formula & method & remark & thermochemical threshold at 0 K [eV] \\
\hline
gas-phase ion-pair formation e⁻ + SiMe2I2 → SiMeI2⁺ + CH3⁻ + e⁻ & B2GP-PLYP-D3(BJ)//ωB97X-D3(BJ) & not checked against measurements & 10.64 \\
the gas-phase dissociative ionization e⁻ + MgCpBr → MgCp⁺ + Br + 2 e⁻ & B2GP-PLYP-D3(BJ)//ωB97X-D3(BJ) & not checked against measurements & 10.83 \\
the gas-phase dissociative ionization e⁻ + OsOF → OsF + O⁺ + 2 e⁻ & r2SCAN-D4//ωB97X-D3(BJ) & not checked against measurements; includes a large, rough spin-orbit shift & 19.64 \\
dissociative electron ionisation of an isolated SiClI molecule into SiI⁺, atomic chlorine and 2 outgoing electrons & ωB97M-V//ωB97X-D3(BJ) & not checked against measurements & 11.48 \\
dissociative ionization of gaseous NbOCl into NbO + Cl⁺ + 2 e⁻ by electron impact & CCSD(T)//ωB97X-D3(BJ) & not checked against measurements; some of this molecule's thresholds have a large triples correction & 17.34 \\
reaction ZrCl$_{3}$(OSiH$_{3}$)(g) + e⁻ → ZrCl$_{2}$(OSiH$_{3}$)(g) + Cl⁻(g) & r2SCAN-D4//ωB97X-D3(BJ) & not checked against measurements & 1.45 \\
gas-phase dissociative electron attachment e⁻ + Mg(OH)(OMe) → Mg(OH)⁻ + OCH3 & PBE0-D3(BJ)//ωB97X-D3(BJ) & not checked against measurements & 2.65 \\
Cl⁻ formation from gaseous AlCl₃ by electron-induced ion-pair dissociation, leaving AlCl₂⁺ & ωB97M-V//ωB97X-D3(BJ) & not checked against measurements & 9.16 \\
gas-phase ion-pair formation e⁻ + Li(MeCp) → Li⁺ + MeCp⁻ + e⁻ & CCSD(T)//ωB97X-D3(BJ) & not checked against measurements & 7.28 \\
loss of Cl⁻ from IrCl₃(OH) on gas-phase electron attachment to leave neutral IrCl₂(OH) & ωB97M-V//ωB97X-D3(BJ) & not checked against measurements; a ground state's spin is unsure & -1.34 \\
Y(SH)⁻ formation through loss of neutral SH in DEA to gaseous Y(SH)$_{2}$ & B2GP-PLYP-D3(BJ)//ωB97X-D3(BJ) & not checked against measurements; spin-contaminated & 3.23 \\
the gas-phase dissociative electron attachment e⁻ + Hf(MeCp)(NMe2)2 → Hf(NMe2)2 + MeCp⁻ & B2GP-PLYP-D3(BJ)//ωB97X-D3(BJ) & not checked against measurements & 2.62 \\